compound & case & theory & remark & energy relative to the polar phase [meV per 5-atom cell] \\
\hline
monolayer Ga$_{2}$SeTe$_{2}$ in the α-In$_{2}$Se$_{3}$ structure with atomic sequence Te–Ga–Se–Ga–Te from bottom to top & in a form that is polar, but stacked as AbBaC, on its own relaxed lattice & LDA & not checked against measurements; the gap closes away from the polar form, so it's sensitive to the k-mesh & 25.88 \\
monolayer Al$_{2}$SSe$_{2}$ in the α-In$_{2}$Se$_{3}$ structure with atomic sequence Se–Al–S–Al–Se from bottom to top & 6-fold metals, middle anion centred, AbCaB, polar-phase lattice parameters & LDA & not checked against measurements & 272.79 \\